First-principles data

harmonic transition-state theory on optB88-vdW//rev-vdW-DF2 predicts that the dissociation of adsorbed AlH(CH3)2 into adsorbed Al(CH3)2 and H on Al/Ni-terminated NiAl(110) with 12.8 preadsorbed Al atoms per nm² (0.94 nm² cell) (remark: the same calculation in rev-vdW-DF2 missed its lab check on clean surfaces' barriers; the surface itself rearranges) has a log10 of the forward rate constant in s⁻¹ (200 °C) of 10.9, a log10 of the forward rate constant in s⁻¹ (300 °C) of 11.4, a log10 of the forward rate constant in s⁻¹ (400 °C) of 11.8 and a log10 of the reaction probability per collision from the gas (300 °C) of 0.0. r2SCAN with HSE06 band edges + a polaron self-interaction correction gives Y on Ta's site in B-Ta2O5 (space group C2/c) (remark: a charge may not be stable; such peaks were too low in GaN) an emission peak if radiative (electron capture at charge -1) of 2.17 eV. HSE06//r2SCAN+rVV10 gives the reaction OH(surface) + 1/2 Cl2(g) → Cl(surface) + 1/2 O2(g) + 1/2 H2(g) on OH-terminated β-Ga2O3(010) (5.8 terminal and 5.8 bridging groups per nm²) after exchange of 2.9 OH groups per nm² for chlorine (1.37 nm² cell) (remark: not checked against measurements) a mean reaction energy (from zero up to this coverage) of 1.06 eV. r2SCAN + Boltzmann transport with a constant mean free path gives heazlewoodite (nickel subsulfide) (r2SCAN structure) (remark: this method missed its lab check; the bands' parts of the mean Hall coefficient nearly cancel, so unequal scattering could change even its sign) an apparent carrier density from the size of the mean Hall coefficient at 295 K of 6.46 ×10²² cm⁻³ and a Hall mobility at 295 K per nm of mean free path of 0.531 cm²/(V s). DD-r2SCAN gives a V_Si-Cl_i pair in c-silicon (in its lowest form at each charge) a relaxation volume (charge +2, Fermi level at the valence band top) of 11.2 Å³, a relaxation volume (charge +2, Fermi level at the conduction band bottom) of 5.8 Å³, a slope of the formation energy with tensile biaxial strain in the (001) plane (charge +2, Fermi level at the valence band top, minimum over orientations) of -102 meV/%, a slope of the formation energy with tensile biaxial strain in the (001) plane (charge +2, Fermi level at the valence band top, maximum over orientations) of -59 meV/%, a slope of the formation energy with tensile strain under uniaxial stress along [110] (charge +2, Fermi level at the valence band top, minimum over orientations) of -48 meV/% and a slope of the formation energy with tensile strain under uniaxial stress along [110] (charge +2, Fermi level at the valence band top, maximum over orientations) of -9 meV/%. r2SCAN meta-GGA gives Cl substituting for Co at the coincidence interface of Si-terminated CoSi2(111) with N-terminated wurtzite AlN(000-1) (substituting for Co 1.5 Å from the interface plane, one solute atom per 1.10 nm², matched at 9:13 surface cells, rotated by 13.9°, AlN strained by 0.7% and 0.7%) (remark: not checked against measurements; an idealized interface, with no sites tried inside the AlN) a segregation energy from a substitutional site in bulk CoSi2 (negative if bound) of -0.62 eV. r2SCAN+rVV10 gives polar orthorhombic (Pca21) HfO2 with Te on 12.5% of the cation sites (stress-free, one quasi-random Hf28Te4O64 cell) (remark: not checked against measurements) a lattice constant a of 5.289 Å, a lattice constant b of 5.051 Å and a lattice constant c of 5.058 Å. r2SCAN meta-GGA gives an O atom (bonded to 2 In and 1 Zn; 3.11 Å from the defect) at an O vacancy holding one H (charge -1; as H on metal; the missing O was bonded to 1 In, 1 Ga and 2 Zn; nearest metals Zn at 2.0 Å, In at 2.1 Å, Zn at 2.3 Å, Ga at 2.4 Å and Zn at 2.9 Å) in amorphous 5:1:6 indium-gallium-zinc oxide (remark: such values missed their lab check; a learned potential made the glass; it may ionize in a larger cell; metals trap two of the electrons, and in HSE06 such forms are almost never as stable as charge +1) a quadrupole coupling C_Q of ¹⁷O of 4.09 MHz and a field-gradient asymmetry η of 0.30. r2SCAN meta-GGA gives Si3Ge (P-4m2) with Sb on 2.08% of the Si sites (7.5×10²⁰ cm⁻³) (ordered alloy, periodic array of neutral dopants, site beside 2 Si and 2 Ge, at the undoped r2SCAN lattice, site symmetry mm2, no spin-orbit coupling) (remark: the same calculation in HSE06 missed its lab check; another form is close in energy, and other methods may prefer it; the sampled k-points may miss some valleys) a Fermi level above the valence band edge of 0.936 eV, an optical effective mass of the electrons of 0.446 m_e and a unscreened plasma energy of 1.53 eV. r2SCAN+rVV10 predicts that Ce-doped o-ZrO2 (Pca2₁) at 12.5% cation substitution with clustered dopants (stress-free, Zr28Ce4O64 cell) (remark: not checked against measurements) has a calculated band gap (counting any defect levels) of 2.32 eV. RPBE//rev-vdW-DF2 predicts that the reaction CH3C(O)CC(CH2)O* + O* → CH3C(O)CC(CH)O* + OH* on Mo(110) (remark: not checked against measurements) has a reaction energy (each species adsorbed separately) of 1.10 eV. r2SCAN+rVV10 gives AlMe3 adsorbed on bare α-Al2O3(1-102) (coverage 0.82 per nm², intact) a deformation energy of the surface of 0.73 eV, a deformation energy of the adsorbate of 1.25 eV, an interaction energy of the deformed adsorbate and surface of -4.63 eV and a nonlocal dispersion term of the adsorption energy of -0.45 eV.